DFT results

| compound | space group | case | theory | remark | result |
|---|---|---|---|---|---|
| monoclinic ordered AgCdIn0.5Ga0.5 | Pm | under biaxial strain of +3.6% in the (001) plane, other dimensions fixed | r²SCAN | - | density of states within about 0.2 eV of the Fermi energy 0.317 states/eV per atom; elastic strain energy 18.16 meV atom⁻¹; mean in-plane stress σ_∥ (positive = tensile) 3.591 GPa |
| BaPbAu2As2 | P-3m1 | +1.6% biaxial strain in the (11-20) plane | HSE06 | - | density of states within about 0.2 eV of the Fermi energy 0.116 states/eV per atom |
| Mo2RhCo | P4/mmm | - | HSEsol | - | density of states within about 0.2 eV of the Fermi energy 0.397 states/eV per atom; mean Fermi velocity ⟨v_F⟩ 8.528 10⁵ m/s |
| trigonal Co2MgCaSi2 | P-3m1 | P = 9 GPa | TPSS | - | density of states within about 0.2 eV of the Fermi energy 0.492 states/eV per atom; electron spin polarization in an energy window around E_F -4.41 %; maximum atom-resolved spin moment 0.384 Bohr magnetons |
| Sc4O3 | I4/mmm | on the lattice of Y4O3 | revTPSS | - | density of states within about 0.2 eV of the Fermi energy 0.800 states/eV per atom |
| Mo2SnC | R3m | - | r²SCAN | - | density of states within about 0.2 eV of the Fermi energy 0.674 states/eV per atom; mean Fermi velocity ⟨v_F⟩ 4.125 10⁵ m/s |
| C15 Mo2Hf | - | - | r²SCAN | - | density of states within about 0.2 eV of the Fermi energy 0.490 states/eV per atom |
| monoclinic Al5Ni3Pt2 | C2/m | +1.5% equibiaxial strain in (001) | r²SCAN | - | density of states within about 0.2 eV of the Fermi energy 0.372 states/eV per atom; elastic strain energy 5.742 meV atom⁻¹; mean in-plane stress σ_∥ (positive = tensile) 4.752 GPa |
| trigonal Mo4Al2Nb3 | P-3m1 | ε_[1-100] = -4.5%, uniaxial | PBEsol | - | density of states within about 0.2 eV of the Fermi energy 0.644 states/eV per atom; elastic strain energy 20.43 meV atom⁻¹; σ (uniaxial, tension positive) -9.252 GPa |
| TiMoS2Te2 | P-6m2 | - | HSE06 | - | density of states within about 0.2 eV of the Fermi energy 0.299 states/eV per atom |
| orthorhombic AlHf3C | Cmcm | - | r²SCAN+SOC | - | density of states within about 0.2 eV of the Fermi energy 0.492 states/eV per atom |
| orthorhombic PtEu | Cmcm | - | r²SCAN | doubtful: the average over energy may be far from the value at the Fermi level itself, and can even change the other way | density of states within about 0.2 eV of the Fermi energy 2.147 states/eV per atom |
| cubic Co2Ta | Fd-3m | spin-unpolarized | PBEsol | - | density of states within about 0.2 eV of the Fermi energy 1.546 states/eV per atom; energy difference ΔE relative to the calculation started from ferromagnetic (FM) order 3.59 meV per Co atom |
| cubic PdMo3 | Pm-3n | in the Nb3Pd lattice | HISS | - | density of states within about 0.2 eV of the Fermi energy 0.840 states/eV per atom |
| MgMn2HgSTe3 | Pm | - | PBEsol+SOC | not the ground state | density of states within about 0.2 eV of the Fermi energy 0.098 states/eV per atom; maximum atom-resolved spin moment 4.270 Bohr magnetons; max. abs. orbital moment on a single atom 0.025 Bohr magnetons |
| orthorhombic TaO2 (tantalum dioxide) | Fmm2 | - | HSE06+D3(BJ) | - | density of states within about 0.2 eV of the Fermi energy 0.364 states/eV per atom; mean Fermi velocity ⟨v_F⟩ 3.327 10⁵ m/s |